First-principles data

Task: estimate the DFT (PBE) result for NiCuAl in Cm (+2.4% uniaxial strain along [001]).
Answer: maximum first-shell bond length around nickel 2.775 Å and strain averaged over the two transverse directions -0.935 %

Q: What does DFT (PBEsol) give for FePtNi2 in No. 10 ((010) biaxial strain, ε = +1.5%)?
A: The maximum first-shell bond length around nickel is 2.706 Å and the lattice strain perpendicular to the (010) planes is -1.951 %.

Q: What does DFT (PBE) give for CoNiGe2 in No. 31 ((001) biaxial strain, ε = -1%)?
A: The maximum first-shell bond length around nickel is 2.915 Å and the lattice strain perpendicular to the (001) planes is 1.107 %.

Task: estimate the DFT (PBEsol) result for Ni3Al4 in No. 12 ([100] axis strained uniaxially by -0.8%).
Answer: maximum first-shell bond length around nickel 2.493 Å and strain averaged over the two transverse directions 0.314 %

Task: estimate the r2SCAN meta-GGA result for Ni4GeSi3 in No. 38 ((001) biaxial strain, ε = +1.5%).
Answer: maximum first-shell bond length around nickel 3.016 Å and lattice strain perpendicular to the (001) planes -0.802 %

Task: estimate the DFT (PBE) result for ZrNiSi2 in No. 31 ([001] axis strained uniaxially by +3%).
Answer: maximum first-shell bond length around nickel 2.831 Å and strain averaged over the two transverse directions -0.864 %

Q: What does DFT (PBEsol) give for CoNi2Cu in C2/m (+2% biaxial strain in the (001) plane)?
A: The maximum first-shell bond length around nickel is 2.517 Å and the lattice strain perpendicular to the (001) planes is -1.977 %.

Q: What does DFT-LDA give for Pt4PdNi3Si8 in No. 6 ((001) biaxial strain, ε = -0.8%)?
A: The maximum first-shell bond length around nickel is 2.833 Å and the lattice strain perpendicular to the (001) planes is 0.834 %.